DFT results

r²SCAN gives an In atom (bonded to 6 O; 3.63 Å from the defect) at interstitial H (charge +1; as a hydroxyl; nearest metals Zn at 2.3 Å, In at 2.5 Å, In at 2.6 Å, Ga at 2.8 Å and Zn at 3.0 Å) in amorphous InGaZnO4 (remark: not checked against measurements; a learned potential made the glass; without the cell's charged background, about 0.2 eV higher per unit of positive charge; with the core hole its sign may differ) an initial-state In 1s core-level binding energy shift relative to the In average in the defect-free film of 0.22 eV and a ΔE_B(In 1s, initial state) with respect to the same site in the defect-free cell of 0.06 eV. r²SCAN+rVV10 gives a polar tetragonal (P4mm) KNbO3(001) slab between the (001) faces of two short-circuited aluminum electrodes (16 cation planes thick, ending in NbO2 below and KO above, fcc Al strained to fit the film, abrupt single-domain model, polarized toward the top interface, planes counted from the interface that the polarization points away from) (remark: not checked against measurements; an electrode reconstructed) a mean net Bader charge on the cations of cation layer 7 of 2.84 e, a mean net Bader charge on the cations of cation layer 8 of 0.83 e, a mean net Bader charge on the cations of cation layer 9 of 2.83 e, a mean net Bader charge on the cations of cation layer 10 of 0.83 e, a mean net Bader charge on the cations of cation layer 11 of 2.83 e and a mean net Bader charge on the cations of cation layer 12 of 0.83 e.